DFT results

Q: What does PET-OMAD-S+D3(BJ) (machine-learned potential) give for Mg2SnSiN4 [I-4]?
A: The G_Hill is 63.46 GPa, the Hill-averaged Young's modulus is 167.4 GPa, the elastic stiffness constant C11 is 223.4 GPa, the elastic stiffness constant C12 is 103.4 GPa, the elastic stiffness constant C13 is 140.0 GPa and the elastic stiffness constant C33 is 173.8 GPa.